LaCuAs (P-6m2) was studied in SevenNet-0 (machine-learned potential), where its bulk modulus equals 83 GPa. MgCd4O5 (#87) was studied in SevenNet-0 (machine-learned potential), where its bulk modulus equals 136 GPa. CoNiAl5 (#8) was studied in MACE-MPA-0 (machine-learned potential), where its bulk modulus equals 114 GPa. Mg4ZnTe5 (I-4m2) was studied in PET-OMat-S (machine-learned potential), where its bulk modulus equals 36 GPa. LuZrCu2Ga2 (P-6m2) was studied in PBEsol, where its bulk modulus equals 107 GPa. Within PET-OMAD-S (machine-learned potential), MoVCu2Ge4 (P4mm) is found to have a bulk modulus of 150 GPa. AgBiW2O8 (#2) was studied in PET-MAD-S 1.6+D3(BJ) (machine-learned potential), where its bulk modulus equals 81 GPa. Sr2Ni2Ru2SiGe3 (C2) was studied in PET-OMat-S (machine-learned potential), where its bulk modulus equals 76 GPa.